First-principles data

Q: What does DFT (r2SCAN) give for monoclinic Ba<sub>2</sub>Zn<sub>6</sub>GaAl in C2/m?
A: The density of states at the Fermi level is 0.46 per eV per atom.

Q: What does DFT (r2SCAN) give for hexagonal BaZnSn in P6<sub>3</sub>/mmc?
A: The wavelength at the reflectance minimum is 500 nm and the reflectance at the dip is 34 %.